{"formula": "a-InGaZnO4 obtained at a quenching rate of 270 K ps⁻¹", "case": "In atom (bonded to 5 O; to 6 O without the defect; 2.59 Å from the defect) at an O vacancy holding one H (charge -1; as H on metal; the missing O was bonded to 1 In, 1 Ga and 2 Zn; nearest metals Zn at 1.7 Å, Zn at 1.8 Å, Ga at 1.8 Å, In at 2.6 Å and Zn at 3.3 Å)", "xc": "r2SCAN", "remark": "such values missed their lab check, which had only other elements; a learned potential made the glass; it may ionize in a larger cell; metals trap two of the electrons, and in HSE06 such forms are almost never as stable as charge +1", "¹¹⁵In NMR quadrupolar coupling parameter C_Q [MHz]": -292, "electric-field-gradient (EFG) asymmetry η": 0.41}